DFT results

Task: estimate the ωB97X-D3(BJ) result for the gas-phase ligand exchange WBr5 + SiH2Cl2 → WBr4Cl + SiH2BrCl.
Answer: r(W–Cl) for the bond formed in the first product 2.21 angstrom, W–Cl Mayer bond order in the first product (new bond) 1.25, charge on W in the first product from Hirshfeld population analysis 0.41 e, length of the newly formed Si–Br bond in the second product 2.20 angstrom, Mayer bond order (MBO) of the newly formed Si–Br bond in the second product 1.18 and q(Si) (Hirshfeld, second product) 0.33 e

Q: What does ωB97X-D3(BJ) give for the post-reaction complex in the gas-phase reaction of WCl₅ with Si(OSiH₃)₃ to give WCl₄ and SiCl(OSiH₃)₃ (triplet; second reactant: a molecular model of an E′ centre, which is a threefold Si with an unpaired electron; surface modeled: silica)?
A: The W–Cl separation for the bond that undergoes scission in the reaction is 2.63 angstrom, the Mayer bond order (MBO) of the W–Cl bond cleaved during the reaction is 0.34, the d(Si–Cl) for the bond formed by the reaction is 2.10 angstrom and the MBO(Si–Cl) for the bond formed during the reaction is 0.93.

Q: What does ωB97X-D3(BJ) give for the activated complex in the gas-phase protolytic reaction between W(OH)₃Cl₃ and H₂O that yields W(OH)₄Cl₂ and HCl (along the singlet reaction coordinate)?
A: The distance between the W and Cl atoms of the bond being broken is 3.01 angstrom, the MBO(W–Cl) for the breaking bond is 0.35, the distance between the H and O atoms of the bond being broken is 1.34 angstrom, the MBO(H–O) for the breaking bond is 0.27, the W···O separation in the nascent bond is 2.07 angstrom and the W–O Mayer bond order (forming bond) is 0.72.

Task: estimate the ωB97X-D3(BJ) result for the insertion WOCl₄(g) + GeH₂(g) → WO(GeH₂Cl)Cl₃(g).
Answer: length of the first reactant's tungsten–chlorine bond undergoing reaction 2.28 angstrom, Mayer bond order of the reacting W-Cl bond in the first reactant 1.10 and atomic charge of W in the first reactant from Hirshfeld population analysis 0.69 e